DFT-r2SCAN gives SrRu2Ge3 (Cmcm, #63) a worst-axis resistivity scaling figure of merit ρ0 × λ of 20.0 ×10⁻¹⁶ Ω m². DFT-r2SCAN gives CaLa (P-3m1) a worst-axis resistivity scaling figure of merit ρ0 × λ of 36.7 ×10⁻¹⁶ Ω m² and a current spin polarization of 25 %. DFT-r2SCAN predicts that ScHfCu6 (Pmm2, #25) has a worst-axis resistivity scaling figure of merit ρ0 × λ of 17.5 ×10⁻¹⁶ Ω m². DFT-r2SCAN predicts that Au5SnSb2 (P2_1/m, #11) has a worst-axis resistivity scaling figure of merit ρ0 × λ of 21.8 ×10⁻¹⁶ Ω m². r²SCAN+rVV10 predicts that HgSn3SbAs (P21/m) has a worst-axis resistivity scaling figure of merit ρ0 × λ of 19.5 ×10⁻¹⁶ Ω m². DFT-r2SCAN predicts that Mn2PdCuN (P4/mmm) has a worst-axis resistivity scaling figure of merit ρ0 × λ of 34.6 ×10⁻¹⁶ Ω m². DFT-r2SCAN predicts that Fe2Pd8Al (C2/m, #12) has a worst-axis resistivity scaling figure of merit ρ0 × λ of 16.4 ×10⁻¹⁶ Ω m² and a current spin polarization of 57 %. DFT-r2SCAN gives La4In (I4/m, #87) a worst-axis resistivity scaling figure of merit ρ0 × λ of 21.6 ×10⁻¹⁶ Ω m². DFT-r2SCAN gives ZrGeTe (P4/nmm, #129) a worst-axis resistivity scaling figure of merit ρ0 × λ of 164 ×10⁻¹⁶ Ω m². DFT-r2SCAN gives Sc6CuP2 (P-62m) a worst-axis resistivity scaling figure of merit ρ0 × λ of 45.5 ×10⁻¹⁶ Ω m² and a current spin polarization of 43 %. DFT-r2SCAN gives YMn3Ni2 (Cmmm) a worst-axis resistivity scaling figure of merit ρ0 × λ of 28.0 ×10⁻¹⁶ Ω m². DFT-r2SCAN gives TmCuSi (P6_3/mmc, #194) a worst-axis resistivity scaling figure of merit ρ0 × λ of 59.8 ×10⁻¹⁶ Ω m².